r2SCAN meta-GGA gives O_As substitutional defect at a 30° Shockley partial with As core in AlAs (F-43m) (Burgers vector 1/6⟨112⟩, line along ⟨110⟩, glide plane (111), core structure: glide set, with its core atoms paired along the line, one defect per 16.1 Å of line) (remark: not checked against measurements) a transition level above the bulk valence band (+1/0, in the bulk) of 1.14 eV and a transition level above the bulk valence band (0/-1, in the bulk) of 1.29 eV.